DFT results

| Formula | Space group | Case | Theory | Calculated bandgap [eV] |
|---|---|---|---|---|
| Al5GaP5As | Pmm2 | +6.75% shear strain between [001] and [010] | HSE06 | 1.7 |